Computed values

crystal & system & functional & remark & energy relative to the polar Pca21 film [meV per formula unit] \\
\hline
Be-substituted m-phase ZrO₂ (P21/c) with a Be cation fraction of 3.12% and a compensating O-vacancy fraction of 1.56% & film constrained in plane to the (001) net of the polar phase, biaxially strained by -2%, own lowest-energy orientation, alloy modeled by one Zr₃₁BeO₆₃ SQS & r²SCAN+rVV10 & not checked against measurements & -44.0 \\